DFT results

Compound & Symmetry & Case & Method & Defect formation energy with E$_F$ halfway between the VBM and CBM [eV] \\
\hline
B1 Ba1 F2 Ga1 O3 & P6$_3$/m, no. 176 & oxygen-on-fluorine antisite defect, growth conditions most conducive to defect formation & r²SCAN with HSE06 band edges & 0.86 \\
2H-CuScO2 & P63/mmc & Sm on Cu's site, in the growth that favours it most & r²SCAN with HSE06 band edges & 4.26 \\
Ca5 Ga6 O14 & Cmc2$_1$, no. 36 & substitutional lanthanum on the calcium site, 4a site, fractional coordinates 0, 0.03, 0, growth limit where the defect forms most readily & r²SCAN with HSE06 band edges & -1.37 \\
P2 Sr2 Zn1 & Cmc2$_1$, no. 36 & substitutional lithium on the zinc site, growth conditions most conducive to defect formation & r²SCAN+rVV10 with HSE06 band edges & -0.02 \\